Calculated properties

extra Co atom in porous organosilicate glass (SiCOH) with two methyl groups to three Si, charge -1, mean over cells' lowest sites | r²SCAN (remark: this method missed its lab check; the glass is a bond-switching model) | distance from Co to its nearest atom 1.68 Å
Al3Sc in Pm-3m, Co_Al at the (111) CTB | r²SCAN | distance from Co to its nearest atom (on the site nearest the fault plane) 2.679 Å | Bader charge of Co (far from the fault) -1.00 e | distance from Co to its nearest atom (far from the fault) 2.779 Å | relaxation volume (far from the fault) -5.3 Å³
single interstitial Co atom in a-GeSe2, charge +2, mean over cells' lowest sites | r²SCAN (remark: this method missed its lab check; a learned potential made the glass; the guest binds to a flaw of the glass in some cells) | distance from Co to its nearest atom 2.38 Å
Al in Fm-3m, Co on Al's site at the 1/2⟨110⟩ edge dislocation, Burgers vector 1/2⟨110⟩, line along ⟨112⟩, glide plane (111), one defect per 9.8 Å of line | PBEsol | distance from Co to its nearest atom (at the core) 2.54 Å | Löwdin charge of Co (at the core) 0.49 e | distance of its best site from the core's centre 3.5 Å | excess Voronoi volume of its best site in the clean core -2.0 %